Simulation summary

GaSc₆Si₂ [#189] by r2SCAN -> compression modulus 82 GPa
EuBaF₅ [#15] by r2SCAN -> compression modulus 73 GPa
(110)-oriented Nb₂H surface [#21] by r2SCAN+rVV10 -> work function 4.2 eV
K₂TeI₂Cl₄ [#87] by HSE06 -> calculated band gap 2.5 eV